Simulation summary

cubic AuInPtSn (space group No. 216) / revPBE / density of states within about 0.2 eV of the Fermi energy 0.516 states/eV per atom / Fermi-surface average of v_F 8.606 10⁵ m/s
cubic Zr3TaC4 (space group No. 221) / DFT-r2SCAN / density of states within about 0.2 eV of the Fermi energy 0.177 states/eV per atom / polycrystalline shear modulus in the Voigt-Reuss-Hill approximation 192.2 GPa / polycrystalline Young's modulus (Hill) 461.7 GPa / C11 526.2 GPa / C12 122.5 GPa / C44 186.1 GPa
AgPt (space group P-6m2) / BLYP / density of states within about 0.2 eV of the Fermi energy 0.456 states/eV per atom / Fermi-surface average of v_F 7.816 10⁵ m/s / free-carrier plasma energy averaged over all directions 6.583 eV / in-plane Drude plasma frequency 7.168 eV / intraband plasma energy for polarisation parallel to the c axis 5.222 eV / orientationally averaged ρλ figure of merit 9.099 10⁻¹⁶ Ω m²
tetragonal TaNbN (space group No. 129), +2% biaxial strain in the (110) plane / DFT-PBE / density of states within about 0.2 eV of the Fermi energy 0.615 states/eV per atom
trigonal HfNbCN (space group No. 156), on the lattice of HfZrCN / DFT-r2SCAN / density of states within about 0.2 eV of the Fermi energy 0.160 states/eV per atom / Fermi-surface average of v_F 4.467 10⁵ m/s
rhombohedral Mo2Ti2CN3 (space group No. 160), on the lattice of Zr2Ti2CN3 / rVV10 / density of states within about 0.2 eV of the Fermi energy 0.517 states/eV per atom
Ge5As3 (space group P4/mmm), P4/mmm order with 42% unlike pairs / WC (remark: doubtful) / density of states within about 0.2 eV of the Fermi energy 0.540 states/eV per atom
Mo3Ru6Co (space group P3m1), -2.25% biaxial strain in the (0001) plane / DFT-PBEsol / density of states within about 0.2 eV of the Fermi energy 0.988 states/eV per atom / spin polarization around the Fermi energy 1.94 % / largest local spin magnetic moment μ_spin 1.256 Bohr magnetons / strain-induced change in total energy 27.69 meV/atom / average in-plane stress (tensile positive) -15.08 GPa
rhombohedral Ti2AlGaO6 (space group No. 146), +3% biaxial strain in the (0001) plane / DFT-PBEsol / density of states within about 0.2 eV of the Fermi energy 0.464 states/eV per atom / spin polarization around the Fermi energy 98.42 % / largest local spin magnetic moment μ_spin 0.873 Bohr magnetons / strain-induced change in total energy 18.55 meV/atom / average in-plane stress (tensile positive) 9.940 GPa
cubic CuS (space group No. 225) / DFT-PBE / density of states within about 0.2 eV of the Fermi energy 0.506 states/eV per atom / Fermi-surface average of v_F 7.783 10⁵ m/s
Cu (space group Fm-3m), at 6 GPa / DFT (LDA) / density of states within about 0.2 eV of the Fermi energy 0.283 states/eV per atom / Fermi-surface average of v_F 11.20 10⁵ m/s
rhombohedral NbS2 (space group No. 166) / r2SCAN+rVV10 / density of states within about 0.2 eV of the Fermi energy 0.595 states/eV per atom / Fermi-surface average of v_F 4.504 10⁵ m/s
hexagonal MoVS4 (space group No. 187) / DFT-PBEsol / density of states within about 0.2 eV of the Fermi energy 0.377 states/eV per atom / spin polarization around the Fermi energy -27.60 % / largest local spin magnetic moment μ_spin 0.661 Bohr magnetons
orthorhombic WMoN (space group No. 74) / WC / density of states within about 0.2 eV of the Fermi energy 0.501 states/eV per atom
Mn2FePt3 (space group Pmmm) / DFT-PBE (remark: not the ground state) / density of states within about 0.2 eV of the Fermi energy 0.912 states/eV per atom / spin polarization around the Fermi energy -14.66 % / largest local spin magnetic moment μ_spin 3.455 Bohr magnetons
orthorhombic TaNbC2 (space group No. 25), on the lattice of TaNbN2 / SCAN / density of states within about 0.2 eV of the Fermi energy 0.668 states/eV per atom / Fermi-surface average of v_F 4.257 10⁵ m/s
monoclinic Al2Cu (space group No. 12), -0.5% biaxial strain in the (001) plane / DFT-PBEsol / density of states within about 0.2 eV of the Fermi energy 0.281 states/eV per atom
CsCl-type LuAu, +2% biaxial strain in the (001) plane / WC (remark: doubtful: the k-mesh, or the interpolation on it, may be too coarse) / density of states within about 0.2 eV of the Fermi energy 0.488 states/eV per atom
rhombohedral GaAlPSb (space group No. 160), -2.25% biaxial strain in the (0001) plane / DFT-PBEsol (remark: doubtful: the average over energy may be far from the value at the Fermi level itself, and can even change the other way) / density of states within about 0.2 eV of the Fermi energy 0.043 states/eV per atom
TiMo2S6, free-standing 2D crystal / DFT-PBE / density of states within about 0.2 eV of the Fermi energy 0.223 states/eV per atom
orthorhombic HfVMo2N4 (space group No. 25) / WC / density of states within about 0.2 eV of the Fermi energy 0.322 states/eV per atom
Li3Ga (space group Fm-3m) / WC / density of states within about 0.2 eV of the Fermi energy 0.389 states/eV per atom / Fermi-surface average of v_F 8.214 10⁵ m/s
LaCu2 (space group P6/mmm) / RPBE / density of states within about 0.2 eV of the Fermi energy 0.632 states/eV per atom / Fermi-surface average of v_F 5.301 10⁵ m/s
Fe6GeSi (space group P4/mmm), +2% biaxial strain in the (001) plane, other dimensions held / PW91 / density of states within about 0.2 eV of the Fermi energy 0.776 states/eV per atom / spin polarization around the Fermi energy -50.29 % / largest local spin magnetic moment μ_spin 2.287 Bohr magnetons